crystal & space group & method & result \\
\hline
orthorhombic BiGa$_{2}$O$_{8}$Sb & Cmmm & r2SCAN meta-GGA & unit-cell edge length a 6.462 Å; unit-cell parameter b 6.635 Å; length of lattice vector c 6.288 Å \\
tetragonal Ge$_{2}$Rh$_{4}$Y & P4$_{2}$/mnm & r2SCAN meta-GGA & unit-cell edge length a 7.661 Å; length of lattice vector c 3.845 Å; crystal density 9.503 g cm⁻³; average nearest-neighbor distance 2.537 Å; smallest interatomic separation 2.467 Å \\